Calculated properties

Task: estimate the DD-PBE0 on HSE06 geometries result for P at the Si position next to Ti at the Si position in 4H-silicon carbide (4H polytype, charge 0, spin 1/2, on the quasi-cubic site of Si and the quasi-cubic site of Si, about C1 symmetry, nucleus: P with 4 C at 1.75 to 1.83 Å, part of the defect, 3.16 Å from the atom with the most spin).
Answer: integrated spin magnetization in the atom's Voronoi volume 0.018 electrons

Task: estimate the r²SCAN on HSE06 geometries result for Se on O's site in monoclinic HfO2 (P21/c) (charge +3, spin 1/2, on the O site with 3 Hf at a mean 2.08 Å, about C1 symmetry, nucleus: Se with 2 O at 1.93 to 1.98 Å and 3 Hf at 2.55 to 2.83 Å, part of the defect and with the most spin) (remark: this charge is never the stable one).
Answer: integrated spin magnetization in the atom's Voronoi volume 0.448 electrons

Task: estimate the HSE06 result for substitutional Au next to vanadium in an interstitial position in diamond cubic silicon (charge -1, spin 3/2, about C3v symmetry, nucleus: Si with 4 Si at 2.36 to 2.43 Å and 1 V at 2.72 Å, 2.72 Å from the atom with the most spin, mean of 3 alike) (remark: sensitive to the k-mesh).
Answer: integrated spin magnetization in the atom's Voronoi volume 0.072 electrons, s-orbital spin population in the atom's PAW sphere -0.001 electrons, p contribution to the site's PAW-sphere spin magnetisation 0.016 electrons and N_d↑ − N_d↓ in the atom's PAW sphere 0.002 electrons